Simulation summary

Mg2Zn4Se5Te (P3m1) by HISS -> V/N 24.9 Å³/atom
Ga3AlNP3 (Pmm2) by r²SCAN -> electron band mass 0.20 mₑ